First-principles data

Task: estimate the HSE result for a Cl dopant on a Se site (3-fold site) in lanthanum copper selenide LaCuSe2 (space group No. 14) (1 of 16 replaced).
Answer: theoretical max. energy gap near EF 1.554 eV and theoretical energy gap between occupied and unoccupied states 0.000 eV

Task: estimate the PET-OMat-S (machine-learned potential) result for the (110) facet of Y-Pd-Ga compound Y5Pd4Ga (space group No. 123) (4.9 Å thick).
Answer: surface formation energy 0.88 J m⁻²

Q: What does HSE03 give for the (10-10) facet of lanthanum silver aluminum germanide La3AgAl3Ge2 (space group No. 189) (18.9 Å thick)?
A: The DOS near EF (about ±0.2 eV) is 0.383 states/eV per atom.

Task: estimate the r2SCAN+D3(BJ) result for NbSnS2Se2 (space group No. 164).
Answer: cell parameter a 3.582 Å and length of lattice vector c 12.09 Å

Q: What does GGA-PBEsol give for the (010) facet of Y-Co-Sn compound Y3Co2Sn3 (space group No. 12) (6.5 Å thick)?
A: The WF is 4.08 eV.

Task: estimate the HSE result for the zinc mercury telluride ZnHg3Te4 (space group No. 215).
Answer: theoretical E_gap 0.45 eV

Task: estimate the r2SCAN+rVV10 result for the (11-20) facet of Be-Hf compound Be2Hf (space group No. 191) (7.5 Å thick) (remark: doubtful: it includes the strain energy of another functional's geometry).
Answer: surface formation energy 2.93 J m⁻²

Task: estimate the HSE result for the Pd-Pt-Au compound Pd14PtAu18 (space group No. 12).
Answer: DOS near EF (about ±0.4 eV) 0.399 states/eV per atom

Q: What does HISS give for the (100) Sn5As4P surface (space group No. 139) (8.0 Å thick) (remark: doubtful)?
A: The DOS near EF (about ±0.2 eV) is 0.283 states/eV per atom.

Task: estimate the r²SCAN result for the (0001) hexagonal Ni3Sn surface (8.4 Å thick).
Answer: mean nearest-neighbor separation 2.518 Å, film thickness measured between the outermost atomic centers 6.675 Å and shortest interatomic distance 2.486 Å

Q: What does r²SCAN give for the potassium lithium rhodium fluoride KLiRhF6 (space group No. 149)?
A: The magnetic moment per atom is 0.11 μB/atom.

Q: What does HISS give for the (100) Y4CSn2 surface (space group No. 139) (7.1 Å thick)?
A: The theoretical E_gap is 0.00 eV.

Task: estimate the r²SCAN result for a Pb dopant on a Tl site in ScTlGeBr6 (space group No. 149) (1 of 6 replaced).
Answer: net spin magnetic moment per cell 1 μ_B and maximum spin magnetic moment on a single atom 0.116 μ_B

Q: What does rVV10 give for a nanosheet of iron niobium sulfide FeNb2S6 (space group No. 12) (thickness of 2 layers)?
A: The theoretical E_gap is 0.00 eV.

Task: estimate the r²SCAN result for a (001) film of Au3Ag4 (about 12 Å thick, with Hg for the outermost Ag) (remark: doubtful).
Answer: WF 4.42 eV

Q: What does GGA-PBEsol give for the (100) facet of Ba-Au-Ag-Ga compound BaAu2AgGa (space group No. 119) (4.4 Å thick)?
A: The surface formation energy is 0.76 J m⁻².

Q: What does r²SCAN give for the (010) Ba2RuO2Se2 surface (space group No. 12) (6.0 Å thick)?
A: The surface formation energy is 0.71 J m⁻².

Task: estimate the TM result for a nanosheet of Sn5Ge3O8 (space group No. 25) (1-layer) (remark: doubtful: it includes the strain energy of another functional's geometry).
Answer: E_f -1.26 eV/atom

Q: What does HSE give for a N dopant on an O site in cesium platinum oxide Cs4PtO4 (space group No. 87) (1 of 16 replaced) (remark: doubtful: the cell isn't fully relaxed)?
A: The ΔE_sub is 3.92 eV.

Q: What does HSE06+D3(BJ) give for a neutral Se-site vacancy (site 5 of 7) in SnPt3SSe7 (space group No. 156) (48-atom simulation cell, with respect to the elemental phases) (remark: doubtful: it includes the strain energy of another functional's geometry)?
A: The formation energy is 2.82 eV.

Task: estimate the TASK result for a Sn dopant on an As site in H2InAsO5 (space group No. 2) (1 of 4 replaced).
Answer: theoretical energy gap between occupied and unoccupied states 1.383 eV

Task: estimate the r²SCAN result for a neutral Te-site vacancy in SnGeSeTe (space group No. 6) (32-atom simulation cell, with respect to the elemental phases) (remark: doubtful: it includes the strain energy of another functional's geometry).
Answer: formation energy 1.56 eV

Q: What does GGA-PBEsol give for a Zr dopant on a La site in La-Pd compound LaPd7 (space group No. 225) (1 of 4 replaced)?
A: The DOS near EF (about ±0.4 eV) is 1.026 states/eV per atom.

Task: estimate the LDA result for the Nb-Mn compound NbMn (space group No. 221).
Answer: theoretical E_gap 0.00 eV